According to PET-OMat-S (machine-learned potential), InPd₅ in No. 65 has a shear modulus (VRH average) of 41.45 GPa, a Hill-averaged Young's modulus of 113.7 GPa, a Poisson's ratio ν_H in the Hill approximation of 0.372, an isotropic aggregate V_P of 4.263 km/s, a polycrystalline shear wave velocity of 1.927 km/s and a Debye temperature from elastic constants of 256.5 K.